{"formula": "amorphous InGaZnO4", "case": "Zn atom (neighbours O at 1.98, 1.98, 2.02 and 2.05 Å; nearest metal Ga at 2.98 Å; 2.67 Å from the defect) at an O vacancy (charge +2; the missing O was bonded to 1 In, 1 Ga and 1 Zn; nearest metals Ga at 2.3 Å, In at 2.5 Å, Zn at 2.7 Å, Ga at 2.7 Å and Ga at 3.2 Å)", "xc": "r²SCAN ΔSCF", "remark": "not checked against measurements; a learned potential made the glass; without the cell's charged background, about 0.2 eV higher per unit of positive charge", "core-electron binding energy shift ΔCEBE of Zn 2p from the Zn mean in the defect-free film [eV]": 0.60}
{"formula": "m-Hf0.5Zr0.5O2 (100) slab in vacuum (P21/c, 6 cation layers)", "case": "Hf and Zr planes interleaved one by one, -1.5% applied biaxial strain, both faces bare", "xc": "r²SCAN+rVV10", "remark": "not checked against measurements", "mean interplanar spacing of cation planes 1 and 2 over both film surfaces, indexed from each surface inwards [Å]": 2.244, "mean interplanar spacing of cation planes 2 and 3 over both film surfaces, indexed from each surface inwards [Å]": 2.818, "mean interplanar spacing of cation planes 3 and 4 over both film surfaces, indexed from each surface inwards [Å]": 2.281}
{"formula": "aniline adsorbed on bare NiAl(110)", "case": "molecular adsorption, coverage 1.08 nm⁻²", "xc": "r²SCAN+rVV10", "surface distortion energy [eV]": 0.07, "distortion energy of the adsorbate, E_dist,ads [eV]": 0.04, "interaction energy between the distorted adsorbate and distorted surface [eV]": -1.21, "nonlocal dispersion contribution to the adsorption energy [eV]": -0.43}
{"formula": "gaseous ZnMe(SMe)⁺", "case": "doublet, cation of: (methanethiolato)(methyl)zinc", "xc": "ωB97X-D3(BJ)", "ZPE correction [eV]": 2.017}